Simulation summary

| compound | system | method | remark | Hf 4f7/2 core ionization energy (relative to the vacuum level of the surface with no adsorbate, calibrated using one experimental peak) [eV] |
|---|---|---|---|---|
| aminated (001) surface of monoclinic HfO2 with 3.8 bridging NH2 and 3.8 bridging OH groups per nm² | surface Hf atom (bonded to 6 O, and to O of the adsorbate; 1.6 Å below the adsorbate-free surface's top heavy atom) beside reacted CoCp(CO)2 (turned into C7H7CoNO2 (with NH2 from the slab, on Hf)), areal coverage of 0.95 per square nanometer | r²SCAN ΔSCF on r²SCAN+rVV10 geometries | its lab check passed, but had no case like this; the surface is metastable, as it has a lower form; its calibration, in a metal, may not carry over; other products may be lower; less sure, as electrons probably drifted into a level that the hole pulls down; less sure for a transition metal in a compound | 20.82 |